DFT results

SnAl₅ (Cmmm, No. 65), with the lattice vectors of Al₅Ge / DFT-PBEsol / N(E) within ~0.2 eV of EF 0.402 states/eV per atom / polarization-averaged intraband plasma energy 11.53 eV / direction-averaged ρλ 5.465 10⁻¹⁶ Ω m²
SnCuAsSe (R3m, No. 160), with the lattice vectors of CuGeAsSe / DFT-r2SCAN / N(E) within ~0.2 eV of EF 0.047 states/eV per atom
CuAgLaCa (F4̄3m, No. 216) / r2SCAN+D3(BJ) / N(E) within ~0.2 eV of EF 0.724 states/eV per atom / mean Fermi velocity ⟨vF⟩ 4.467 10⁵ m/s
CdCu₃ (Pm3̄m, No. 221), with the lattice vectors of Au₃Cd / DFT-r2SCAN / N(E) within ~0.2 eV of EF 0.340 states/eV per atom / polarization-averaged intraband plasma energy 8.282 eV / direction-averaged ρλ 8.679 10⁻¹⁶ Ω m²
BiAgSr (I4₁md, No. 109), at a pressure of 4 GPa / DFT-HSE06 / N(E) within ~0.2 eV of EF 0.149 states/eV per atom
NiVNaAs₂ (I4̄m2, No. 119) / DFT-r2SCAN / N(E) within ~0.2 eV of EF 0.509 states/eV per atom / G_Hill 13.91 GPa / Hill-averaged Young's modulus 37.59 GPa / elastic constant C11 77.53 GPa / elastic constant C12 54.18 GPa / elastic constant C13 28.43 GPa
InCu₂Mg (Fm3̄m, No. 225) / MS2 / N(E) within ~0.2 eV of EF 0.209 states/eV per atom / mean Fermi velocity ⟨vF⟩ 12.73 10⁵ m/s
Ni₅Cr (P4/mmm, No. 123) / MS-B86bl / N(E) within ~0.2 eV of EF 1.131 states/eV per atom / near-EF spin polarization -40.87 % / maximum spin magnetic moment on a single atom 0.790 μ_B
NiCaSi₂ (R3m, No. 160) / r2SCAN+rVV10 / N(E) within ~0.2 eV of EF 0.310 states/eV per atom / mean Fermi velocity ⟨vF⟩ 5.260 10⁵ m/s
AlAg₃ (Pmm2, No. 25), with the lattice vectors of Ag₃In / MS-B86bl (remark: doubtful: the k-mesh, or the interpolation on it, may be too coarse) / N(E) within ~0.2 eV of EF 0.299 states/eV per atom
In₄CuAu (P4/mmm, No. 123), under biaxial strain of +1% in the (110) plane, other dimensions fixed / DFT-r2SCAN / N(E) within ~0.2 eV of EF 0.330 states/eV per atom / energy relative to the unstrained structure 2.085 meV per atom / avg. in-plane stress (+ = tension) 1.533 GPa
Zn₅Si (P6̄2m, No. 189), with the lattice vectors of Cu₅Si / DFT (LDA) (remark: doubtful) / N(E) within ~0.2 eV of EF 0.315 states/eV per atom
CrMn2Ni (Fm-3m), +3.6% biaxial strain in the (001) plane / DFT-PBEsol (remark: doubtful) / N(E) within ~0.2 eV of EF 1.078 states/eV per atom / mean Fermi velocity ⟨vF⟩ 2.162 10⁵ m/s / near-EF spin polarization -52.37 % / maximum spin magnetic moment on a single atom 2.555 μ_B / energy relative to the unstrained structure 14.52 meV per atom / avg. in-plane stress (+ = tension) 6.496 GPa
AuCrZr₂ (Fm3̄m, No. 225) / DFT-r2SCAN (remark: doubtful: a missing or small moment may come from starting with too little spin, or none) / N(E) within ~0.2 eV of EF 0.932 states/eV per atom / mean Fermi velocity ⟨vF⟩ 3.247 10⁵ m/s
inverse Heusler CoFe₂Si (F4̄3m, No. 216) / DFT (LDA) / N(E) within ~0.2 eV of EF 0.460 states/eV per atom / mean Fermi velocity ⟨vF⟩ 3.698 10⁵ m/s / near-EF spin polarization 33.67 % / maximum spin magnetic moment on a single atom 2.737 μ_B
Mo₅TiSb₂ (P4̄m2, No. 115), with the lattice vectors of TiV₅Sb₂ / r2SCAN+SOC / N(E) within ~0.2 eV of EF 0.480 states/eV per atom